Cl⁻ production by DEA to gas-phase GeCl3(NH2) with GeCl2(NH2) as the neutral fragment
functional: ωB97M-V//ωB97X-D3(BJ)
remark: not checked against measurements
thermodynamic energy threshold E_thr at 0 K: 0.27 eV

gas-phase dissociative ionization e⁻ + AlF3(SMe2) → AlF2(SMe2)⁺ + F + 2 e⁻
functional: CCSD(T)//ωB97X-D3(BJ)
remark: not checked against measurements
thermodynamic energy threshold E_thr at 0 K: 13.19 eV

gas-phase dissociative electron attachment e⁻ + SeMe → Se⁻ + CH3
functional: ωB97M-V//ωB97X-D3(BJ)
remark: not checked against measurements
thermodynamic energy threshold E_thr at 0 K: 0.71 eV

EI fragmentation IrCl3(NH2) + e⁻ → [NH2]⁺ + IrCl3 + 2e⁻ (gas phase)
functional: B2GP-PLYP-D3(BJ)//ωB97X-D3(BJ)
remark: not checked against measurements; spin-contaminated
thermodynamic energy threshold E_thr at 0 K: 13.60 eV

the gas-phase dissociative electron attachment e⁻ + EtCOOH → CH3CHC(O)OH⁻ + H, parent molecule: propionic acid
functional: r2SCAN-D4//ωB97X-D3(BJ)
remark: not checked against measurements
thermodynamic energy threshold E_thr at 0 K: 2.36 eV

gas-phase dissociative electron attachment e⁻ + nHexNH2 → CH3CH2CH2CH2CH2 + CH2NH2⁻, parent molecule: hexylamine
functional: B2GP-PLYP-D3(BJ)//ωB97X-D3(BJ)
remark: not checked against measurements
thermodynamic energy threshold E_thr at 0 K: 3.99 eV

electron-impact dissociative attachment of CHF=CF gas producing C2HF + F⁻, parent molecule: 1,2-difluorovinyl radical
functional: CCSD(T)//ωB97X-D3(BJ)
remark: not checked against measurements
thermodynamic energy threshold E_thr at 0 K: -1.05 eV

gas-phase dissociative electron attachment e⁻ + Mg(OH)(OEt) → Mg(OEt) + OH⁻
functional: CCSD(T)//ωB97X-D3(BJ)
remark: not checked against measurements
thermodynamic energy threshold E_thr at 0 K: 2.93 eV

dissociative attachment of a free electron to GeOBr (gas phase, products GeBr⁻ and O)
functional: CCSD(T)//ωB97X-D3(BJ)
remark: not checked against measurements
thermodynamic energy threshold E_thr at 0 K: 2.72 eV

gas-phase dissociative ionization e⁻ + La(tBu)Cl2 → La(tBu)Cl⁺ (rearranged) + Cl + 2 e⁻
functional: r2SCAN-D4//ωB97X-D3(BJ)
remark: not checked against measurements
thermodynamic energy threshold E_thr at 0 K: 10.42 eV

gas-phase dissociative ionization e⁻ + Zr(NH2)2(NMe2)2 → Zr(NH2)(NMe2)2⁺ + NH2 + 2 e⁻
functional: PBE0-D3(BJ)//ωB97X-D3(BJ)
remark: not checked against measurements
thermodynamic energy threshold E_thr at 0 K: 9.42 eV

gas-phase ion-pair formation e⁻ + GaH3(NMe3) → GaH2(NMe3)⁺ + H⁻ + e⁻
functional: PBE0-D3(BJ)//ωB97X-D3(BJ)
remark: not checked against measurements
thermodynamic energy threshold E_thr at 0 K: 8.17 eV

gas-phase dissociative ionization e⁻ + InEtCl → InEt + Cl⁺ + 2 e⁻
functional: ωB97M-V//ωB97X-D3(BJ)
remark: not checked against measurements
thermodynamic energy threshold E_thr at 0 K: 15.89 eV

gas-phase dissociative ionization e⁻ + Co(MeCp)H → Co(MeCp) + H⁺ + 2 e⁻
functional: PBE0-D3(BJ)//ωB97X-D3(BJ)
remark: not checked against measurements
thermodynamic energy threshold E_thr at 0 K: 16.64 eV

gas-phase EI fragmentation CCl2BrI + e⁻ → [CCl2Br]⁺ + I + 2e⁻
functional: B2GP-PLYP-D3(BJ)//ωB97X-D3(BJ)
remark: this method's mean absolute error is over its lab check's limit
thermodynamic energy threshold E_thr at 0 K: 9.54 eV

dissociative attachment of a free electron to RhCl(NH2) (gas phase, products Rh(NH2)⁻ and Cl)
functional: PBE0-D3(BJ)//ωB97X-D3(BJ)
remark: not checked against measurements; a ground state's spin is unsure
thermodynamic energy threshold E_thr at 0 K: 2.70 eV

gas-phase dissociative ionization e⁻ + TiF4(SMe2) → TiF4⁺ + Me2S + 2 e⁻
functional: ωB97M-V//ωB97X-D3(BJ)
remark: not checked against measurements
thermodynamic energy threshold E_thr at 0 K: 14.90 eV

gas-phase EI fragmentation ReH4 + e⁻ → [ReH3]⁺ + H + 2e⁻
functional: CCSD(T)//ωB97X-D3(BJ)
remark: not checked against measurements
thermodynamic energy threshold E_thr at 0 K: 10.45 eV

gas-phase dissociative electron attachment e⁻ + ZnMe(CH2Ph) → ZnMe + CH2Ph⁻
functional: PBE0-D3(BJ)//ωB97X-D3(BJ)
remark: not checked against measurements
thermodynamic energy threshold E_thr at 0 K: 1.68 eV

gas-phase dissociative ionization e⁻ + Me2NNH2 → CH3NNH2⁺ + CH3 + 2 e⁻, parent molecule: 1,1-dimethylhydrazine
functional: B2GP-PLYP-D3(BJ)//ωB97X-D3(BJ)
remark: this method's mean absolute error is over its lab check's limit
thermodynamic energy threshold E_thr at 0 K: 9.61 eV

electron-induced heterolytic cleavage BCl(NH2)2 → B(NH2)2⁺ + Cl⁻ in the gas phase
functional: r2SCAN-D4//ωB97X-D3(BJ)
remark: not checked against measurements
thermodynamic energy threshold E_thr at 0 K: 7.55 eV

the gas-phase dissociative ionization e⁻ + Ir(C2H4)(CO) → Ir(C2H4) + CO⁺ + 2 e⁻
functional: CCSD(T)//ωB97X-D3(BJ)
remark: not checked against measurements
thermodynamic energy threshold E_thr at 0 K: 16.25 eV

H⁻ production by DEA to gas-phase SiHCl with SiCl as the neutral fragment
functional: CCSD(T)//ωB97X-D3(BJ)
remark: not checked against measurements
thermodynamic energy threshold E_thr at 0 K: 2.38 eV

dissociative attachment of a free electron to FeF2(CO)3 (gas phase, products FeF(CO)3⁻ and F)
functional: PBE0-D3(BJ)//ωB97X-D3(BJ)
remark: not checked against measurements
thermodynamic energy threshold E_thr at 0 K: 1.31 eV